First-principles data

With HSE06, we obtain for a Ge substitutional on Al (GeAl) in alpha-AlF$_3$ (space group #167) (chemical potentials referenced to the elemental phases) (remark: not checked against measurements) a formation energy with the Fermi level at midgap of 6.08 eV, a stable charge state q at midgap E$_F$ of 1 e, a defect formation energy at the valence band maximum (q = +1) of 0.81 eV and a defect formation energy at the valence band maximum (q = -1) of 13.99 eV. With PBEsol on r2SCAN+rVV10 geometries, we obtain for a free-standing (100) film of 8 cation layers cut from tetragonal (P42/nmc) ZrO2 (indexed on a 3.6 × 3.6 × 5.2 Å cell, with 1 HCl taken up on each face per 37 Å² cell) (remark: not checked against measurements; sensitive to the arrangement of H) an unsigned vacuum potential jump ΔV$_{vac}$ between opposite faces of 0.01 eV. Calculations on a C atom (in C10H9Ru; bonded to H and 2 C, and to 2 Ru of the surface) of reacted RuCp2 (split into C10H9Ru (on Al and Ru) and H (on Ru)) on bare, unpassivated (110) RuAl (adsorbed at a surface density of 1.00 × 10¹⁴ per cm²) with r2SCAN ΔSCF on r2SCAN+rVV10 geometries (remark: not checked against measurements; other products may be lower) yield a C 1s core-level shift relative to C bonded to H, 2 C and Ru in gas-phase RuCp2 (adsorbate-free surface's work function added) of -0.68 eV, an initial-state part of the C 1s shift (relative to C bonded to H, 2 C and Ru in gaseous RuCp2, after adding the adsorbate-free surface's work function) of 2.12 eV and a final-state (screening) part of the C 1s shift (relative to C bonded to H, 2 C and Ru in gaseous RuCp2, after adding the adsorbate-free surface's work function) of -2.80 eV. Calculations on W single atom + V_Se(top) in free-standing 1H-WSe$_2$ monolayer (at the transition state for crossing the sheet) with r2SCAN+rVV10 yield a distortion energy of the sheet of 2.65 eV.